When the (11-20) surface of Al2Co3Cu2 in R3m (5.2 Å film) is calculated with PBEsol, the E_surf is 1.8 J/m^2.
When the (100) surface of AgLaPdSn2 in P4/nmm (9.1 Å film) is calculated with HSE06 (remark: doubtful: it includes the strain energy of another functional's geometry), the E_surf is 1.0 J/m^2.
We ran PET-OMat-S (machine-learned potential) on the (100) surface of BaMnAs2O8 in C2/m (8.1 Å film) (remark: not the ground state) and found that its E_surf is 1.2 J/m^2.
We ran LDA on the (100) surface of ordered In0.6Ga0.4As in C2 (4.7 Å film) (remark: doubtful: it includes the strain energy of another functional's geometry) and found that its E_surf is 1.0 J/m^2.
When the (10-10) surface of Sr3PtGa3Ge2 in P-62m (6.2 Å film) is calculated with HSE06 (remark: doubtful: it includes the strain energy of another functional's geometry), the E_surf is 0.9 J/m^2.
We ran HSE12 on the (110) surface of AuHfIn in I4/mmm (9.5 Å film) (remark: doubtful: it includes the strain energy of another functional's geometry) and found that its E_surf is 1.2 J/m^2.
When the (110) surface of InN4Sc2Y in Imma (11.5 Å film) is calculated with mBEEF (remark: doubtful: it includes the strain energy of another functional's geometry), the E_surf is 1.0 J/m^2.
When the (100) surface of LaAu2GaSi in P4/nmm (8.7 Å film) is calculated with r2SCAN, the E_surf is 1.2 J/m^2.
We ran PBEsol on the (110) surface of Au4Ca5Pd in P4/mmm (10.0 Å film) and found that its E_surf is 0.7 J/m^2.
We ran r²SCAN+rVV10 on the (110) surface of HgZnTe2 in I-42d (11.1 Å film) and found that its E_surf is 0.4 J/m^2.
When the (100) surface of CdPb2SSe2 in I4mm (8.4 Å film) is calculated with HSE06, the E_surf is 0.2 J/m^2.
We ran HSE06 on the (100) surface of Co3Ni in Pmmn (4.0 Å film) (remark: doubtful: it includes the strain energy of another functional's geometry) and found that its E_surf is 1.7 J/m^2.
We ran PBEsol on the (11-20) surface of RbSbTe2 in R3m (6.7 Å film) and found that its E_surf is 0.3 J/m^2.
We ran r²SCAN+rVV10 on the (10-10) surface of Zr3PtNi2Zn3 in P-62m (18.0 Å film) and found that its E_surf is 2.4 J/m^2.
We ran r²SCAN+SOC on the (100) surface of GeTe2Y3 in Immm (8.4 Å film) (remark: doubtful: it includes the strain energy of another functional's geometry) and found that its E_surf is 1.1 J/m^2.
We ran PET-OMAD-S+D3(BJ) (machine-learned potential) on the (010) surface of As3GaIn4Sb2 in Cm (8.7 Å film) and found that its E_surf is 0.7 J/m^2.
We ran PBEsol on the (100) surface of Cu6MnPt2 in C2/m (5.3 Å film) (remark: not the ground state) and found that its E_surf is 2.0 J/m^2.
We ran r²SCAN+rVV10 on the (110) surface of CuFe2Hf3 in P4/mmm (6.6 Å film) and found that its E_surf is 2.5 J/m^2.
When the (110) surface of Bi2HfMgNi2 in I-42d (6.5 Å film) is calculated with PBEsol, the E_surf is 1.3 J/m^2.
When the (001) surface of Ca3In4Ni4 in I-43m (11.5 Å film) is calculated with LDA (remark: doubtful: it includes the strain energy of another functional's geometry), the E_surf is 1.3 J/m^2.
We ran PBEsol on the (010) surface of GeInTe3 in P21/m (8.5 Å film) and found that its E_surf is 0.3 J/m^2.
When the (101) surface of BiO2Sc2 in I4/mmm (10.5 Å film) is calculated with MACE-MPA-0 (machine-learned potential), the E_surf is 0.6 J/m^2.
We ran MACE-MPA-0 (machine-learned potential) on the (110) surface of CrGeMnV in F-43m (4.1 Å film) and found that its E_surf is 1.9 J/m^2.
When the (110) surface of BNbO4 in F-43m (13.4 Å film) is calculated with PBEsol, the E_surf is 1.7 J/m^2.